crystal  space group  case  theory  remark  result
Sc6As3PS2  C2/m  neutral S-on-As antisite (site 1 of 2), 36-atom cell  r²SCAN  -  near-Fermi-level density of states (DOS, window half-width ≈ 0.4 eV) 0.324 states/eV per atom
MgPb4S2Se3  Cm, monoclinic  Bi(Pb) defect (site 4 of 4), 1 out of 12  r2SCAN+SOC  doubtful: it includes the strain energy of another functional's geometry  ΔE_sub 1.0 eV
Mg2Tl  P-62m, hexagonal  (10-10) surface plane, slab thickness = 14.1 Å  GGA-PBEsol  -  workfunction 3.9 eV
MgLaPd2Ge2  -  (10-10) film, about 8 Å thick (on the ordered crystal's own axes), with Ag for the outermost Pd  GGA-PBEsol  -  calculated E_gap 0.0 eV
BiIO3Te  P21/c, monoclinic  Sb(Bi) defect, 1 out of 4  HSE06+D3(BJ)  doubtful: it includes the strain energy of another functional's geometry  ΔE_sub 0.4 eV
InSb2Zr  Amm2, orthorhombic  neutral Zr(Sb) defect (5-fold site), periodic cell with 24 atoms  r²SCAN  -  mean radial shift ⟨Δr⟩ of the defect's first neighbours (negative if inward) 0.119 angstrom; maximum change in position of a host atom 0.285 angstrom
AgBSe2  -  two-dimensional (2D) nanosheet  mBEEF  -  ionization energy 6.0 eV
MoO4Zr  Cmmm, orthorhombic  -  HSE  -  largest local magnetic moment (spin contribution) 1.299 Bohr magnetons